TiSiO4 [I41md] was studied in AM05 (remark: doubtful: it includes the strain energy of another functional's geometry), where its formation energy referenced to the P42/mnm phases of TiO2 and SiO2 equals 75.95 meV atom⁻¹.
Ti3SiO8 [Immm, no. 71] was studied in DFT (r2SCAN) (remark: doubtful: the cell and its end members may not have kept one structure), where its formation energy referenced to the P42/mnm phases of TiO2 and SiO2 equals 47.77 meV atom⁻¹.